Calculated properties

When GeO4Si in P-421m (+1% uniaxial strain parallel to [001]) is calculated with rigid-ion Morse (force field), the mean atomic volume is 8.9 Å^3/atom.
We ran WC on As7Ga3In4 in R3m (ordering with R3m symmetry, 29% of pairs unlike) (remark: doubtful: it includes the strain energy of another functional's geometry) and found that its formation energy is -0.23 eV atom⁻¹.
When AsCdPTi in R3m is calculated with DFT (LDA), the computed lowest direct band-gap energy E_dir is 1.136 eV.
When melonite (NiTe2) is calculated with DFT (LDA), the average DOS within approximately ±0.2 eV of the Fermi level is 0.524 states/eV per atom and the average vF is 6.113 10⁵ m/s.
When Cd3O5Zn2 in R-3m (+1% uniaxial strain parallel to [0001]) is calculated with DFT-PBE (remark: doubtful), the average DOS within approximately ±0.2 eV of the Fermi level is 0.021 states/eV per atom.
When orthorhombic InS (P21/c starting geometry) is calculated with DFT-PBEsol, the formation energy is -0.55 eV atom⁻¹. As measured, it has a formation enthalpy of -0.7157 eV/atom (298.15 K).
We ran DFT-PBEsol on NaNbO3 in Amm2 and found that its mass density is 4.407 g/cm^3, its average nearest-neighbor distance is 2.016 Å, its lattice parameter along the a axis is 3.911 Å, its lattice constant b is 5.595 Å, its unit-cell parameter c is 5.644 Å and its average of the 12 shortest interatomic distances from the Na site is 2.806 Å. When NaNbO3 (orthorhombic, Pbcm) is measured, the density is 4.55 g/cm³.
We ran PBE+U on K2Mn3O6Pd in R-3m and found that its lattice parameter along the a axis is 6.323 Å and its unit-cell parameter c is 18.27 Å.
When InTe in P63/mmc (uniaxial strain ∥ [11-20]: +1.5%, transverse dimensions constant) is calculated with PBE+D3(BJ), the average nearest-neighbor distance is 2.829 Å, the smallest first-neighbour distance of tellurium is 2.864 Å and the distance from Te to its farthest first-shell neighbor is 2.870 Å.
We ran DFT-PBE on a 2D sheet of HfSTe (under an in-plane biaxial strain of +0.5%) and found that its strain energy per atom is 0.420 meV per atom and its average in-plane stress σ2D (+ tensile, − compressive) is 0.348 N/m.
We ran DFT-PBE on B2InN4Y in Cm and found that its isotropic shear modulus μ (Hill approximation) is 32.50 GPa, its aggregate Young's modulus Y (VRH) is 86.36 GPa, its ν (Hill average) is 0.328, its isotropic aggregate VP is 5.289 km s⁻¹ and its transverse wave speed cT in a polycrystalline solid is 2.674 km s⁻¹.
We ran DFT-PBEsol on Ge5N8Si in Pm (-2.4% (001) biaxial strain) and found that its mean atomic volume is 11.9 Å^3/atom.
We ran BLYP on a 2D sheet of GeS and found that its computed lowest direct band-gap energy E_dir is 2.081 eV.
When B3 AlP (+1.6% (001) biaxial strain) is calculated with hybrid DFT (HSE06), the computed lowest direct band-gap energy E_dir is 3.746 eV. As measured, unstrained AlP (zincblende, F-43m) has a smallest direct gap of 3.63 eV (4 K, optical).
We ran revPBE on γ′-Fe3NNi and found that its total magnetic moment per atom is 1.65 μB per atom. In experiments on it, the saturation moment per atom is 1.44 μB.
When CdTe2Zn in P3m1 is calculated with PET-MAD-S 1.6 (machine-learned potential), the lowest optical phonon frequency at Γ (imaginary shown as negative) is 32.43 1/cm.